## W2S3Se in Cm, sheet, 1 layer
DFT (LDA) results
ionization energy: 5.8 eV

## In₂GaN₃ in Cmc2₁, (100) facet, d_slab = 15.6 Å
HSE06@PBE results
ionization energy: 5.9 eV

## GeSi₂ in C2/m, (100) facet, slab thickness 17.7 Å, H-passivated
HSE06@PBE results
ionization energy: 4.8 eV

## ordered MgS₀.₅Se₀.₅ in P3m1, (112̄0) facet, d_slab = 6.2 Å
HSE06@PBE results
ionization energy: 6.8 eV

## ordered InBr₀.₅I₀.₅ in Amm2, (010) facet, d_slab = 9.3 Å
hybrid DFT (HSE06) results
ionization energy: 5.2 eV

## ordered HgSe₀.₅Te₀.₅ in R3m, (112̄0) facet, d_slab = 6.7 Å
DFT (PBE) results
ionization energy: 5.0 eV

## CuPt-ordered GaP₀.₅As₀.₅ in R3m, (112̄0) facet, d_slab = 5.9 Å
HSE06@PBE results
ionization energy: 5.5 eV

## ordered CrBr₁.₅Cl₁.₅, nanosheet
HSEsol results
remark: doubtful
ionization energy: 7.8 eV